DFT results

With r2SCAN meta-GGA, we obtain for Lu substituting for Ir in Nb3Ir (Pm-3n) (6.25% Lu) an a of 5.163 Å, a doped-site bond distance d_avg, averaged over the 12 nearest neighbours of 2.959 Å and a ΔV_atom/V_atom of 0.804 %. Calculations on B on the Cu site (5-fold site) in mcbirneyite (Cu3V2O8) (1 of 6 replaced) with DFT (PBEsol) yield a D(E) averaged from about 0.4 eV below to about 0.4 eV above E_F of 0.278 states/eV per atom, a spin polarisation in the vicinity of the Fermi level of -35.04 %, a total spin magnetic moment of the cell of 1.999 μB and a largest single-site spin moment (m_max) of 0.468 μB. Calculations on Zn substituting for Ni in Ni3C (R-3c) (1 in 24) with HSE06 hybrid DFT yield a substitution energy E_sub of 0.23 eV. With DFT (PBEsol), we obtain for MoCr₅Ge₂ (P-4m2) an atomic volume of 12.2 A^3/atom. With DFT (PBEsol), we obtain for a (001) slab of θ-Ga₂Cu (t_film = 11.5 Å) a D(E) averaged from about 0.2 eV below to about 0.2 eV above E_F of 0.390 states/eV per atom. With r2SCAN meta-GGA, we obtain for IrRuMo₄WTa (Pmm2) an atomic volume of 15.6 A^3/atom. Calculations on the (10-10) surface of SrAu2AgZn2 (P-3m1) (3.9 Å film) with DFT-LDA (remark: doubtful) yield a D(E) averaged from about 0.2 eV below to about 0.2 eV above E_F of 0.256 states/eV per atom. With GW (G0W0 from r²SCAN), we obtain for a neutral vacancy on the oxygen sublattice (V_O) (next to 1 Al, 2 Ga and 1 Mg) in Al₂Ga₂ZnMgO₈ (Imm2) (28-atom supercell) a computed max. energy gap near E_F of 3.909 eV and a computed HOMO-LUMO energy gap ΔE_HL of 3.909 eV. Calculations on a titanium dopant on an aluminum site (Ti_Al) in Al₂Sr₃P₄ (C2/c) (x_Ti = 12.5%) with r2SCAN meta-GGA yield an a of 13.19 Å, a b of 10.20 Å, a unit cell dimension c of 6.707 Å, a doped-site bond distance d_avg, averaged over the 4 nearest neighbours of 2.436 Å and a ΔV_atom/V_atom of 0.506 %. Calculations on a molybdenum dopant on a zirconium site (Mo_Zr) in Zr₂S (P6₃/mmc) (on 1 of 16 sublattice sites) with HSE06 hybrid DFT yield a D(E) averaged from about 0.4 eV below to about 0.4 eV above E_F of 0.453 states/eV per atom. Calculations on Ge substituting for Sb (next to 3 Ag) in Ba2AgAuSb2 (P-6m2) (1 in 8) with r2SCAN meta-GGA yield an a of 4.778 Å, a unit cell dimension c of 9.487 Å, a doped-site bond distance d_avg, averaged over the 3 nearest neighbours of 2.611 Å and a ΔV_atom/V_atom of -0.948 %. With BEEF-vdW, we obtain for NbHf₂Te₆ (C2/m) a D(E) averaged from about 0.4 eV below to about 0.4 eV above E_F of 0.513 states/eV per atom. With PET-MAD-S 1.6 (machine-learned potential), we obtain for a tellurium dopant on a selenium site (Te_Se) (next to 3 W) in WTaS₂Se₂ (R3m) (on 1 of 8 sublattice sites) (remark: doubtful: it includes the strain energy of another functional's geometry) a substitution energy E_sub of 0.89 eV. With DFT (PBEsol), we obtain for Pb substituting for Al (3-fold site) in IrAl3 (P63/mmc) (1.85% Pb) a D(E) averaged from about 0.4 eV below to about 0.4 eV above E_F of 0.217 states/eV per atom. With r2SCAN meta-GGA, we obtain for a (11-20) slab of SnMnTl₂Cl₆ (R-3) (t_film = 3.7 Å) (remark: not the ground state) a conduction band minimum below the vacuum level of 4.10 eV. Calculations on a (100) slab of alpha-AuTi (t_film = 6.6 Å) with MS-B86bl yield an electron work function of 3.62 eV.